We ran r²SCAN+rVV10 with HSE06 band edges on a Pt(111)/TiO2-terminated SrTiO3(001) stack and found that its n-SBH is 0.884 eV.
When the NbSi2/InAs(001) contact is calculated with r²SCAN with HSE06 band edges (remark: this method failed a lab check: a barrier's change between two contacts on one III–V crystal; this method failed a lab check: a barrier's change between two nitrides or other such compounds on Si or Ge), the n-SBH is -0.328 eV and the p-SBH is 0.577 eV.
When 1L InSe in contact with 1T-TaSe2 is calculated with r²SCAN+rVV10 with HSE06 band edges (remark: this method failed a lab check: a barrier's change between two contacts, against spectra), the n-SBH is 0.760 eV and the p-SBH is 1.65 eV.
When monolayer SnSe on Bi(0001) is calculated with r²SCAN+rVV10 with HSE06 band edges (remark: this method failed a lab check: a barrier's change between two contacts, against spectra), the n-SBH is 0.798 eV and the p-SBH is 0.747 eV.
When Im-3m Fe(110) on F-43m AlSb(110) is calculated with r²SCAN+rVV10 with HSE06 band edges (remark: this method failed a lab check: a barrier's change between two metals on one substrate), the n-SBH is 0.826 eV and the p-SBH is 0.728 eV.
We ran r²SCAN+rVV10 with HSE06 band edges on Fm-3m Ag(111) on P42/mnm GeO2(100), fit 3 (remark: this method failed a lab check: a barrier's change between two metals on one substrate) and found that its n-SBH is -0.246 eV and its p-SBH is 4.00 eV.
When VTc(100) [Pm-3m] on SnO2(110) [P4_2/mnm] is calculated with r²SCAN+rVV10 with HSE06 band edges (remark: this method failed a lab check: a barrier's change between two metals on one substrate), the n-SBH is -0.375 eV and the p-SBH is 3.23 eV.
We ran r²SCAN+rVV10 with HSE06 band edges on Zr2Si(101) [I4/mcm] on AlN(11-20) [P6_3mc], fit 2 (remark: this method failed a lab check: a barrier's change between two metals on one substrate) and found that its n-SBH is 2.49 eV and its p-SBH is 3.15 eV.
We ran r²SCAN+rVV10 with HSE06 band edges on Al(110) [Fm-3m] on AlGa3N4(010) [Cm] [wurtzite (11-20)] (remark: this method failed a lab check: a barrier's change between two metals on one substrate) and found that its n-SBH is 1.25 eV and its p-SBH is 2.49 eV.
We ran r²SCAN+rVV10 with HSE06 band edges on HfRu(110) [Pm-3m] on CdF2(111) [Fm-3m], fit 2 (remark: this method failed a lab check: a barrier's change between two metals on one substrate) and found that its n-SBH is -0.0672 eV and its p-SBH is 5.29 eV.
When an Al3Sc(111)/SrHfO3(001) stack is calculated with r²SCAN+rVV10 with HSE06 band edges, the n-SBH is 1.40 eV.
When ScGe on Si(001) is calculated with r²SCAN with HSE06 band edges, the n-SBH is 0.0390 eV and the p-SBH is 1.08 eV.
We ran r²SCAN+rVV10 with HSE06 band edges on Hf(10-11) [P6_3/mmc] on BaSnO3(110) [Pm-3m] (remark: this method failed a lab check: a barrier's change between two metals on one substrate) and found that its n-SBH is -1.13 eV and its p-SBH is 3.72 eV.
When Ta(111) [Im-3m] on Al2O3(0001) [R-3c] is calculated with r²SCAN+rVV10 with HSE06 band edges (remark: this method failed a lab check: a barrier's change between two metals on one substrate), the n-SBH is 3.61 eV and the p-SBH is 4.58 eV.
When Hf2Si(001) [I4/mcm] on NaI(100) [Fm-3m] is calculated with r²SCAN+rVV10 with HSE06 band edges (remark: this method failed a lab check: a barrier's change between two metals on one substrate), the n-SBH is 0.490 eV and the p-SBH is 3.98 eV.
We ran r²SCAN+rVV10 with HSE06 band edges on Fm-3m Al(100) on Pnma SrZrO3(010) (remark: this method failed a lab check: a barrier's change between two metals on one substrate) and found that its n-SBH is 1.13 eV and its p-SBH is 4.17 eV.
When FePd(100) [P4/mmm] on ZnS(110) [F-43m] is calculated with r²SCAN+rVV10 with HSE06 band edges (remark: this method failed a lab check: a barrier's change between two metals on one substrate), the n-SBH is 1.30 eV and the p-SBH is 2.10 eV.
We ran r²SCAN+rVV10 with HSE06 band edges on P6/mmm ThIr5(0001) on R-3 MgPSe3(0001) (remark: this method failed a lab check: a barrier's change between two metals on one substrate) and found that its n-SBH is 1.67 eV and its p-SBH is 1.34 eV.
When TiN(100) [Fm-3m] on YAlO3(001) [Pnma] is calculated with r²SCAN+rVV10 with HSE06 band edges (remark: this method failed a lab check: a barrier's change between two metals on one substrate), the n-SBH is 2.75 eV and the p-SBH is 4.61 eV.
When LaMg3(110) [Fm-3m] on AlN(11-20) [P6_3mc] is calculated with r²SCAN+rVV10 with HSE06 band edges (remark: this method failed a lab check: a barrier's change between two metals on one substrate), the n-SBH is 2.63 eV and the p-SBH is 3.01 eV.
We ran r²SCAN+rVV10 with HSE06 band edges on P4/mmm NbRu(111) on R-3c InF3(01-12), fit 2 (remark: this method failed a lab check: a barrier's change between two metals on one substrate) and found that its n-SBH is 0.273 eV and its p-SBH is 6.16 eV.
We ran r²SCAN+rVV10 with HSE06 band edges on P42/mnm RuO2(101) on F-43m InP(110) (remark: this method failed a lab check: a barrier's change between two metals on one substrate) and found that its n-SBH is 0.493 eV and its p-SBH is 0.889 eV.
When W(110) [Im-3m] on MgAl2O4(100) [Fd-3m], fit 2 is calculated with r²SCAN+rVV10 with HSE06 band edges (remark: this method failed a lab check: a barrier's change between two metals on one substrate), the n-SBH is 2.79 eV and the p-SBH is 4.48 eV.
We ran r²SCAN+rVV10 with HSE06 band edges on Im-3m Na(100) on F-43m GaSb(100), fit 2 (remark: this method failed a lab check: a barrier's change between two metals on one substrate) and found that its n-SBH is 0.252 eV and its p-SBH is 0.362 eV.
We ran r²SCAN+rVV10 with HSE06 band edges on Ta2B(101) [I4/mcm] on BAs(110) [F-43m] (remark: this method failed a lab check: a barrier's change between two metals on one substrate) and found that its n-SBH is 1.13 eV and its p-SBH is 0.619 eV.
We ran r²SCAN+rVV10 with HSE06 band edges on TiN(100) [Fm-3m] on AlGaN2(010) [Pmc2_1] [wurtzite (10-10)], fit 2 (remark: this method failed a lab check: a barrier's change between two metals on one substrate) and found that its n-SBH is 1.92 eV and its p-SBH is 2.47 eV.
We ran r²SCAN+rVV10 with HSE06 band edges on FeCo(110) [Pm-3m] on SrHfO3(001) [Pnma] (remark: this method failed a lab check: a barrier's change between two metals on one substrate) and found that its n-SBH is 1.38 eV and its p-SBH is 4.36 eV.
We ran r²SCAN+rVV10 with HSE06 band edges on P-3m1 Sc2C(0001) on P63mc GaN(11-20), fit 2 (remark: this method failed a lab check: a barrier's change between two metals on one substrate) and found that its n-SBH is 1.22 eV and its p-SBH is 1.98 eV.
We ran r²SCAN with HSE06 band edges on the Gd/Si(111) contact (remark: 4f levels left out) and found that its n-SBH is 0.300 eV and its p-SBH is 0.819 eV. As measured, Gd on Si has a Schottky barrier for electrons of 0.37 eV (n-type; contact is a silicide of the listed metal).
We ran r²SCAN+rVV10 with HSE06 band edges on I4/mcm CuAl2(110) on Pnna BiTaO4(010) (remark: this method failed a lab check: a barrier's change between two metals on one substrate) and found that its n-SBH is 1.51 eV and its p-SBH is 2.70 eV.
We ran r²SCAN+rVV10 with HSE06 band edges on Ti3AlN(111) [Pm-3m] on GaF3(0001) [R-3c], fit 2 (remark: this method failed a lab check: a barrier's change between two metals on one substrate) and found that its n-SBH is 1.10 eV and its p-SBH is 6.67 eV.
When the ScAs/Si(111) contact is calculated with r²SCAN with HSE06 band edges (remark: this method failed a lab check: a barrier's change between two nitrides or other such compounds on Si or Ge), the n-SBH is 0.0771 eV and the p-SBH is 1.04 eV.